First-principles data

BaSrZn6In [P-3m1], P-3m1 order with 0% unlike pairs; HSE06 (remark: doubtful: it includes the strain energy of another functional's geometry); energy relative to the P3m1 order: -3.315 meV/atom
BiSnAu2 [P-3m1]; r2SCAN+D3(BJ) (remark: doubtful: it includes the strain energy of another functional's geometry); energy relative to the P3m1 order: 0.707 meV/atom